Computed values

formula & space group & system & method & remark & result \\
\hline
PtAg2 & P-3m1 & (10-11) surface, 11.4 Å film & DFT-HSE06 & - & E$_{vac}$ − E$_{F}$ 4.5 eV \\
orthorhombic ordered Hg$_{0.5}$Zn$_{0.5}$Se & Pmn2$_{1}$ & neutral Se vacancy (VSe) (next to 1 Hg and 3 Zn), pure-element reservoirs, 32-atom supercell & DFT (LDA) & doubtful: it includes the strain energy of another functional's geometry & ΔE$_{f}$ 3.1 eV \\
orthorhombic Rh-Au-Cu compound RhAuCu$_{14}$ & Amm2 & neutral Cu vacancy (VCu) (site 7 of 7), 48-atom simulation cell & HISS & - & near-Fermi-level density of states (DOS, window half-width ≈ 0.4 eV) 0.246 states/eV per atom \\
Mg7Sc7P2Se12 & P1 & far pair & DFT-r2SCAN & - & near-Fermi-level density of states (DOS, window half-width ≈ 0.4 eV) 0.485 states/eV per atom \\
Sn6CGe5 & P1 & P substituting for Ge (site 5 of 5), 1 in 10 & DFT (LDA) & - & substitution energy 0.1 eV \\
triclinic rubidium gallium bromide (RbGaBr$_{6}$) & P1 & S incorporated on the Br sublattice (SBr) (site 3 of 6), substitution level 1/18 & DFT-PBEsol & - & mean nearest-neighbor distance d$_{NN}$ of the dopant site 2.218 Å; per-atom volume change ΔV/V$_{0}$ 0.969 % \\
Pt2AuZn3 & P4/mmm & (110) surface, 6.0 Å film & r2SCAN+SOC & - & near-Fermi-level density of states (DOS, window half-width ≈ 0.2 eV) 0.365 states/eV per atom \\
monoclinic calcium cobalt oxide (Ca$_{2}$Co$_{3}$O$_{8}$) & C2/m & Ru incorporated on the Co sublattice (RuCo) (site 1 of 2), substitution level 1/6 & mTASK & - & near-Fermi-level density of states (DOS, window half-width ≈ 0.4 eV) 0.238 states/eV per atom; degree of spin polarisation around E$_{F}$ -34.59 %; net μ$_{spin}$ per cell 22.95 μB; largest local magnetic moment (spin contribution) 3.290 μB \\
cadmium manganese bromide (CdMn$_{2}$Br$_{6}$) & - & 2D sheet & HSEsol & - & electron affinity χ 3.2 eV \\
rhombohedral lead tantalum ruthenium oxide (Pb$_{2}$TaRuO$_{6}$) & R-3 & - & SevenNet-l3i5 (machine-learned potential) & - & minimum optical phonon frequency ω$_{min}$ at the Γ point (imaginary modes negative) 34.70 cm-1 \\
orthorhombic Sc$_{2}$HfNiCu$_{2}$Al$_{3}$ & Amm2 & - & DFT-r2SCAN & - & volume 16 Å^3/atom \\
rhombohedral Co-Ag-Al compound Co$_{2}$AgAl$_{4}$ & R3m & Pt incorporated on the Co sublattice (PtCo) (3-fold site), substitution level 1/8 & DFT-PBEsol & - & unit-cell parameter a 2.796 Å; c 43.85 Å; average of the 3 shortest interatomic distances from the doping site 2.472 Å; per-atom volume change ΔV/V$_{0}$ 1.550 % \\
monoclinic La-Rh-Pt compound La$_{3}$Rh$_{2}$Pt$_{7}$ & C2/m & neutral Rh vacancy (VRh), 36-atom simulation cell & DFT-PBEsol & - & near-Fermi-level density of states (DOS, window half-width ≈ 0.4 eV) 0.726 states/eV per atom \\
monoclinic Ga$_{3}$B$_{5}$N$_{4}$As$_{4}$ & Cm & neutral As on the Ga site (AsGa) (next to 1 N), 32-atom simulation cell & r2SCAN+rVV10 & doubtful & near-Fermi-level density of states (DOS, window half-width ≈ 0.4 eV) 0.087 states/eV per atom \\
Cs2UI6 & P-3m1 & - & DFT-HSE06 & doubtful & computed band-gap energy 2.6 eV \\
orthorhombic Nb-Rh-Au compound Nb$_{2}$RhAu$_{2}$ & Immm & - & SevenNet-l3i5 (machine-learned potential) & - & volume 17 Å^3/atom \\
TiSn$_{4}$S$_{5}$Se$_{5}$ & - & Bi incorporated on the S sublattice (BiS) (site 1 of 5) in a sheet, substitution level 1/10 & DFT-PBEsol & doubtful: it relaxed to a cell whose proportions differ from the given one's by over 8% & E$_{vac}$ − E$_{F}$ 5.0 eV \\
rhombohedral TiCu$_{3}$Te$_{3}$Se & R3m & S incorporated on the Te sublattice (STe), substitution level 1/12 & DFT-r2SCAN & - & near-Fermi-level density of states (DOS, window half-width ≈ 0.4 eV) 0.619 states/eV per atom \\
hexagonal uranium copper germanide (UCuGe) & P-6m2 & (11-20)-oriented surface, t$_{film}$ = 10.2 Å & DFT (LDA) & - & E$_{vac}$ − E$_{F}$ 4.1 eV \\
SrZn2P2 & I4/mmm & (101) surface, 11.2 Å film & DFT-HSE06 & - & mean nearest-neighbour distance 2.550 Å; slab thickness d between the centres of the outermost atoms 10.26 Å; closest atom–atom distance 2.319 Å \\
1T-PtS$_{2}$ & - & vanadium incorporated on the Pt sublattice, with 11.1% vanadium & DFT (LDA) & doubtful & net μ$_{spin}$ per cell 1.061 μB \\
tetragonal Y-Nb-Ru compound Y$_{3}$NbRu$_{4}$ & P4/mmm & - & DFT-PBEsol & - & minimum optical phonon frequency ω$_{min}$ at the Γ point (imaginary modes negative) 55.71 cm-1 \\
tetragonal MgTl$_{2}$SiTe$_{4}$ & I-42m & - & DFT-PBEsol & - & volume 30 Å^3/atom \\
cubic Mg-Sc-Zn-In compound MgScZnIn & F-43m & (110)-oriented surface, t$_{film}$ = 21.6 Å & DFT-r2SCAN & - & E$_{vac}$ − E$_{F}$ 4.2 eV \\
orthorhombic RbAgH$_{2}$Br$_{4}$ & I222 & (010)-oriented surface, t$_{film}$ = 12.1 Å & DFT-r2SCAN & - & ionisation energy 6.1 eV \\
rhombohedral ruthenium thallium fluoride (RuTlF$_{6}$) & R-3m & (11-20)-oriented surface, t$_{film}$ = 3.8 Å & DFT-HSE06 & - & computed band-gap energy 3.0 eV \\
tetragonal barium magnesium aluminum germanide (Ba$_{2}$Mg$_{3}$AlGe$_{4}$) & P-4m2 & As incorporated on the Ge sublattice (AsGe) (site 1 of 3), with 25% arsenic & DFT-PBEsol & - & near-Fermi-level density of states (DOS, window half-width ≈ 0.4 eV) 0.235 states/eV per atom \\
cubic yttrium indium nitride (Y$_{6}$In$_{2}$N) & Fm-3m & Ge incorporated on the In sublattice (GeIn), substitution level 1/8 & vdW-DF-cx & doubtful: it includes the strain energy of another functional's geometry & substitution energy -0.1 eV \\
B2 CoFe & Pm-3m & As substituting for Fe, 1 in 16 & PBEsol+DMFT & - & largest persistent d-electron local moment in the paramagnet 2.466 μB; max. instantaneous d moment 2.712 μB \\
orthorhombic strontium calcium tungsten nitride (SrCa$_{2}$WN$_{4}$) & Pmn2$_{1}$ & K incorporated on the Sr sublattice (KSr), substitution level 1/4 & MACE-MPA-0 (machine-learned potential) & doubtful: it relaxed to a cell whose proportions differ from the given one's by over 8% & substitution energy 1.9 eV \\
cubic W-Pd compound WPd$_{12}$ & Im-3 & - & EAM (force field) & - & minimum optical phonon frequency ω$_{min}$ at the Γ point (imaginary modes negative) 64.67 cm-1 \\
triclinic magnesium lead tin telluride (MgPb$_{3}$Sn$_{2}$Te$_{6}$) & P-1 & S incorporated on the Te sublattice (STe) (next to 3 Pb and 3 Sn), substitution level 1/18 & DFT (LDA) & doubtful: it includes the strain energy of another functional's geometry & substitution energy -0.3 eV \\